Simulation summary

orthorhombic BiCaIO2 in Cmcm, point defect N_O, substitution level 1/12 / r²SCAN+D3(BJ)-ATM / energy of substitution 5.2 eV